First-principles data

[harmonic transition-state theory on rev-vdW-DF2] reaction Ru(dmpd)* → Ru(CH3C(CH)CHC(CH2)CH3)* + H* on Ru(0001), dmpd: 2,4-dimethylpentadienyl (remark: this method missed its lab check on barriers): 200 °C forward rate constant, log10(k/s⁻¹) = 10.2, 300 °C forward rate constant, log10(k/s⁻¹) = 10.7, 400 °C forward rate constant, log10(k/s⁻¹) = 11.1, lg(k_rev/s⁻¹) at 300 °C, site-normalised, unit coverages = 6.5
[harmonic transition-state theory on optB88-vdW//rev-vdW-DF2] reaction TiCpCl3* + SiCl3* → TiCpCl2* + SiCl4* on Si-terminated C54-TiSi2(111) (remark: the same calculation in rev-vdW-DF2 missed its lab check on barriers; DFT didn't follow the whole path; further bonds break past the saddle): log10 k_fwd (s⁻¹ per site, unit coverages) at 200 °C = 5.2, log10 k_fwd (s⁻¹ per site, unit coverages) at 300 °C = 6.3, log10 k_fwd (s⁻¹ per site, unit coverages) at 400 °C = 7.1, lg(k_rev/s⁻¹) at 300 °C, site-normalised, unit coverages = 10.9
[harmonic transition-state theory on rev-vdW-DF2] dissociation step *CCHCHCCHCHCHCO → *CHCHCHCCHCHC + *CO on the (211) facet of Rh (remark: this method missed its lab check on barriers): 200 °C forward rate constant, log10(k/s⁻¹) = 10.2, 300 °C forward rate constant, log10(k/s⁻¹) = 10.8, 400 °C forward rate constant, log10(k/s⁻¹) = 11.3, lg(k_rev/s⁻¹) at 300 °C, site-normalised, unit coverages = -0.6
[harmonic transition-state theory on r²SCAN+rVV10//rev-vdW-DF2] CH3C(O)CHCCHC* → CH2C(O)CHCCHC* + H* on Ir(111) (remark: the same calculation in rev-vdW-DF2 missed its lab check on barriers): 200 °C forward rate constant, log10(k/s⁻¹) = 6.4, 300 °C forward rate constant, log10(k/s⁻¹) = 7.4, 400 °C forward rate constant, log10(k/s⁻¹) = 8.2, lg(k_rev/s⁻¹) at 300 °C, site-normalised, unit coverages = 4.7